AlBP2 in P-4m2, P = 10 GPa | DFT-PBEsol | mean atomic volume 14.6 Å³/atom